First-principles data

Gd2TiO5 (Pnma) by r²SCAN, with HSE06's ε∞ => highest vibration at Γ, with the longitudinal shift 881 cm⁻¹
YRuO4 (P21/c) by r²SCAN, with HSE06's ε∞ => highest vibration at Γ, with the longitudinal shift 779 cm⁻¹, largest principal refractive index 2.78
triclinic FeVO4 (P-1, No. 2) by r²SCAN+U, with HSE06's ε∞ => highest vibration at Γ, with the longitudinal shift 1039 cm⁻¹, static birefringence 0.34
Sr2Eu(PO4)2 (R-3m) by r²SCAN+rVV10, with HSE06's ε∞ => highest vibration at Γ, with the longitudinal shift 1151 cm⁻¹, total width of the hyperbolic ranges 217 cm⁻¹
monoclinic CoSnNb2O8 (C2/m, No. 12) by r²SCAN+U, with HSE06's ε∞ => highest vibration at Γ, with the longitudinal shift 843 cm⁻¹, static birefringence 7.60
FeTi6SbO16 (C2/m) by r²SCAN, with PBEsol+U's ε∞ => highest vibration at Γ, with the longitudinal shift 804 cm⁻¹
cubic Gd2Sn2O7 (Fd-3m, No. 227) by r²SCAN, with HSE06's ε∞ => highest vibration at Γ, with the longitudinal shift 733 cm⁻¹
rhombohedral PuWO6 (R-3, No. 148) by r²SCAN+U, with HSE06's ε∞ => highest vibration at Γ, with the longitudinal shift 912 cm⁻¹, largest principal refractive index 2.63
cubic Mg3NiO4 (Pm-3m, No. 221) by r²SCAN+U, with HSE06's ε∞ => highest vibration at Γ, with the longitudinal shift 681 cm⁻¹
trigonal YWMoO6 (P312, No. 149) by r²SCAN, with HSE06's ε∞ => highest vibration at Γ, with the longitudinal shift 735 cm⁻¹, static birefringence 0.98
Na2CuTiO4 (P-1) by r²SCAN+U, with HSE06's ε∞ => highest vibration at Γ, with the longitudinal shift 741 cm⁻¹, static birefringence 3.07
CuTiO3 (P-1) by r²SCAN+U, with HSE06's ε∞ => highest vibration at Γ, with the longitudinal shift 838 cm⁻¹, static birefringence 1.75
tetragonal AlTa2O6 (P42/mnm, No. 136) by r²SCAN, with HSE06's ε∞ => highest vibration at Γ, with the longitudinal shift 844 cm⁻¹, largest principal refractive index 2.94
rhombohedral Na3CaFe2(PO4)3 (R-3c, No. 167) by r²SCAN+U, with HSE06's ε∞ => highest vibration at Γ, with the longitudinal shift 1195 cm⁻¹
columbite-type MnV2O6 by r²SCAN+U, with HSE06's ε∞ => highest vibration at Γ, with the longitudinal shift 900 cm⁻¹, largest principal refractive index 2.68
monoclinic Ca4FeAl5Si6O24(OH)2 (Pm, No. 6) by r²SCAN+U, with HSE06's ε∞ => highest vibration at Γ, with the longitudinal shift 3515 cm⁻¹, static birefringence 1.45
SrCuO2 (Cmcm) by r²SCAN+U, with HSE06's ε∞ => highest vibration at Γ, with the longitudinal shift 647 cm⁻¹, static birefringence 0.58
monoclinic Sr2Ru3O8 (C2/m, No. 12) by r²SCAN, with HSE06's ε∞ => highest vibration at Γ, with the longitudinal shift 688 cm⁻¹, static birefringence 0.8
triclinic AlW3O8 (P-1, No. 2) by r²SCAN+U, with PBEsol+U's ε∞ => highest vibration at Γ, with the longitudinal shift 842 cm⁻¹, largest principal refractive index 2.47